Task: estimate the PBEsol result for Cu2 Ir2 Mo1 W3 [Pm, No. 6].
Answer: mean atomic volume 14.2 Å^3/atom

Q: What does PBE give for Cu1 O2 Tl1 [R-3m, No. 166]?
A: The Fermi velocity averaged over the Fermi surface is 1.799 10⁵ m/s.

Q: What does PBE give for cubic aluminum phosphide (uniaxially strained by +3% along [001], zero transverse strain)?
A: The static dielectric constant is 10.6.
In experiments on unstrained AlP (F-43m), the static permittivity is 9.8 (300 K).

Q: What does AM05 give for RbZn2BO3H2 [R32] (on the lattice of RbZn2BO3F2)?
A: The computed lowest direct bandgap is 4.454 eV.

Q: What does MACE-MPA-0+D3(BJ) (machine-learned potential) give for Mo3 S4 Se4 W1 [Cm, No. 8] (+4.5% axial strain in the [001] direction)?
A: The ΔE vs. the undeformed cell is 15.62 meV atom⁻¹ and the uniaxial normal stress (compression negative) is 5.758 GPa.

Q: What does LDA give for ordered Sc0.75Al0.25N [Imm2, No. 44]?
A: The computed lowest direct bandgap is 1.718 eV.

Q: What does PET-MAD-S 1.6+D3(BJ) (machine-learned potential) give for Ga4AlAs5 [Cm] (-1% uniaxial strain along [010])?
A: The mean atomic volume is 22.4 Å^3/atom.

Q: What does optB88-vdW give for AgAl5S8 [F-43m]?
A: The reciprocal of the direction-averaged inverse hole effective mass is 1.074 m_e.

Task: estimate the LDA result for ordered Ge0.5Si0.5C [P3m1, No. 156] ((0001) in-plane biaxial strain of +2%).
Answer: ΔE vs. the undeformed cell 14.55 meV atom⁻¹ and direction-averaged in-plane stress σ_ip (positive for tension) 10.16 GPa

Q: What does LAK give for B2 Ga3 N5 [I-4m2, No. 119] (under +4.5% shear between [001] and [110])?
A: The reciprocal of the direction-averaged inverse hole effective mass is 0.533 m_e, the ΔE vs. the undeformed cell is 10.60 meV atom⁻¹ and the τ is 7.925 GPa.

Q: What does LDA give for ordered Ta0.5Nb0.5P [Imm2, No. 44]?
A: The mean atomic volume is 15.3 Å^3/atom.

Q: What does PBE give for ordered Mg0.5Cd0.5S [P3m1, No. 156] (uniaxially strained by +1% along [1-100], zero transverse strain)?
A: The lowest Γ-point phonon frequency excluding acoustic modes (imaginary reported as negative) is 65.84 cm⁻¹, the direction-averaged optical dielectric constant is 4.902 and the orientationally averaged refractive index in the long-wavelength limit is 2.214.